First-principles data

We ran PET-OMat-S (machine-learned potential) on ordered In0.2Ga0.6Al0.2P in Cm and found that its G_H is 43.46 GPa, its E_VRH is 108.8 GPa, its maximum zone-centre vibrational frequency of the computational cell is 423.8 cm-1, its alloy formation enthalpy from the Imm2 parent compounds Ga4AlP5 and In4AlP5 is 9.849 meV atom⁻¹, its Hill-averaged Poisson ratio is 0.251 and its Vickers hardness H_V from an empirical formula is 6.563 GPa. When ordered Sn0.5Ge0.125Si0.375 in Pmm2 is calculated with GGA-PBEsol (remark: without LO-TO splitting), the maximum zone-center phonon frequency (no LO-TO splitting) is 387 cm-1. When B5P2As2Sb in R3m is calculated with GGA-PBEsol, the average electron effective mass is 0.31 m_0. When pyrochlore indium disilicate is calculated with r²SCAN+D3(BJ)-ATM, the low-frequency dielectric constant is 17.7. We ran PET-MAD-S 1.6+D3(BJ) (machine-learned potential) on SnCuLa3Se7 in P6_3 (uniaxial [11-20] strain of -4.5%) (remark: doubtful) and found that its E_strain is 9.058 meV atom⁻¹ and its σ (uniaxial, tension positive) is -2.520 GPa. When MgIrCu2 in P4/mmm is calculated with r²SCAN+SOC, the E_f is -0.11 eV atom⁻¹. When Ag3Ti2Hf in P4/mmm (fixed HfTi2Zn3 cell) is calculated with DFT-LDA, the mean density of states in a window of roughly ±0.2 eV centred on E_F is 1.514 states/eV per atom, the spin polarization near the Fermi level is 3.45 % and the largest on-site spin moment is 0.253 μ_B. When Pb3Ge2S3Se2 in R3m is calculated with HSE (remark: doubtful: the cells may differ in a second way, such as a distortion that only some of them made, so their differences needn't come from the stated change), the calculated band-gap energy is 0.87 eV. We ran AM05 on MgTi2Pt2 in Immm (on the lattice of MgSc2Pt2) and found that its magnetization M is 0.13 μB per atom. When Bi2ZnF8 in C2/m is calculated with GGA-PBEsol (remark: without LO-TO splitting), the maximum zone-center phonon frequency (no LO-TO splitting) is 520 cm-1. When NbLa2NaO6 in R3 is calculated with HSE, the cell volume per atom is 14.3 Å^3/atom. When InLa2Si in Amm2 is calculated with HSE, the mean density of states in a window of roughly ±0.2 eV centred on E_F is 0.803 states/eV per atom and the mean Fermi speed is 2.794 10⁵ m/s. When SnAl2Ru3 in P-3m1 is calculated with HSE, the lowest zone-center optical phonon frequency (negative if imaginary) is 159.2 cm-1. When SnInPd in P6_3mc is calculated with PET-OMat-S (machine-learned potential), the lowest zone-center optical phonon frequency (negative if imaginary) is 45.98 cm-1. We ran DD-RSH-CAM on CdRbF2Cl in P4mm and found that its calculated band-gap energy is 7.76 eV. We ran PET-OMAD-S (machine-learned potential) on In2S2Te in I4_1md and found that its lowest zone-center optical phonon frequency (negative if imaginary) is 24.28 cm-1.